First-principles data

At the r2SCAN+rVV10//rev-vdW-DF2 level, CN/Mo(321) (supercell area of 1.11 nm²) (remark: the surface itself rearranges; a forced packing, past saturation) shows an average formation energy per adsorbate at a coverage of 11.7 nm⁻², relative to gas-phase CH4, NH3 and H2 of 1.63 eV and an average formation energy per adsorbate at a coverage of 12.6 nm⁻², relative to gas-phase CH4, NH3 and H2 of 1.85 eV.

According to r2SCAN+rVV10//rev-vdW-DF2, an adlayer of atomic H on Si-terminated C54-TiSi2(111) (1.36 nm² cell) (remark: not checked against measurements; the surface itself rearranges; lies above a mixture of thinner and denser layers in rev-vdW-DF2) has an E_f per adsorbate at 6.6 nm⁻² (average, referenced to H2(g)) of -0.23 eV, an E_f per adsorbate at 8.8 nm⁻² (average, referenced to H2(g)) of -0.19 eV and an E_f per adsorbate at 11.0 nm⁻² (average, referenced to H2(g)) of -0.18 eV.

At the optB88-vdW//rev-vdW-DF2 level, I adatom layer on the (0001) face of ruthenium (supercell area of 1.02 nm²) shows an E_f per adsorbate at 6.9 nm⁻² (average, referenced to I2(g)) of -2.16 eV, an E_f per adsorbate at 7.9 nm⁻² (average, referenced to I2(g)) of -1.83 eV and an E_f per adsorbate at 8.8 nm⁻² (average, referenced to I2(g)) of -1.59 eV.